Simulation summary

- CuPS3 [P42/mnm], at 4 GPa: DFT-HSE06 electron band mass 1.09 m_e
- orthorhombic Al$_{2}$Ga$_{3}$InN$_{6}$ [#21]: r2SCAN+D3(BJ)-ATM electron band mass 0.21 m_e
- tetragonal LiF$_{5}$ [#141]: DFT-PBEsol electron band mass 0.52 m_e
- triclinic YBrClI [#2], +1% uniaxial strain along [010]: rVV10 electron band mass 1.20 m_e
- orthorhombic Nb$_{2}$SrO$_{6}$ [#60]: DFT-PBEsol (remark: doubtful) electron band mass 4.19 m_e
- CaAlBSnO6 [R3]: DFT-PBEsol electron band mass 0.51 m_e
- C8H26Al2N4 [P-1]: DFT-HSE06 electron band mass 1.10 m_e
- rhombohedral Ag$_{2}$ScNaCl$_{6}$ [#146], at 6 GPa: DFT-r2SCAN (remark: doubtful) electron band mass 2.69 m_e
- urea (CH$_{4}$N$_{2}$O) [#113], at 2 GPa: r2SCAN+D3(BJ) electron band mass 0.76 m_e
- YAl2BN4 [P2/m]: SCAN electron band mass 0.44 m_e
- orthorhombic GaInSrO$_{4}$ [#74]: DFT-PBEsol electron band mass 0.28 m_e
- MgCN2 [R-3m], -1% biaxial strain in the (11-20) plane: mBJ (remark: doubtful) electron band mass 1.01 m_e
- tetragonal CdTe [#136], +3.38% shear strain between [001] and [110]: DFT-r2SCAN electron band mass 0.10 m_e; vs experimental value: unstrained CdTe (zincblende, F-43m): electron mass = 0.096 m_e (298 K)
- tetragonal Ti$_{2}$CdSrN$_{4}$ [#99]: WC (remark: doubtful: the gap is so narrow that the bands may be inverted) electron band mass 0.38 m_e
- tetragonal TiLi$_{4}$S$_{4}$ [#121]: DFT-PBEsol electron band mass 1.03 m_e
- Sn$_{2}$SeTe, freestanding sheet, +1% biaxial strain in its plane: LAK (remark: doubtful: it relaxed to a cell whose proportions differ from the given one's by over 8%) electron band mass 0.22 m_e
- KAg2PSe4 [I222]: rSCAN (remark: doubtful) electron band mass 0.24 m_e
- NaZrPO5 [C2/c], +3.6% biaxial strain in the (001) plane: DFT-r2SCAN (remark: doubtful: two programs disagree under PBEsol) electron band mass 1.58 m_e
- LiSeO2F [P21/m]: DFT-PBEsol electron band mass 2.94 m_e
- triclinic C$_{16}$H$_{2}$Br$_{2}$F$_{10}$N$_{4}$ [#2], at 4 GPa: HISS electron band mass 3.44 m_e
- orthorhombic NaB$_{6}$C [#38], +1% biaxial strain in the (001) plane: DFT-HSE06 electron band mass 0.35 m_e
- rhombohedral Rh$_{3}$CoSb$_{4}$S$_{4}$ [#146], on the lattice of CoRh3As4S4: DFT-HSE06 electron band mass 1.60 m_e
- Ga2AsP [Pmc21]: DFT-PBEsol electron band mass 0.15 m_e
- CdAl4Sb4S [R3m]: DFT-PBEsol electron band mass 0.12 m_e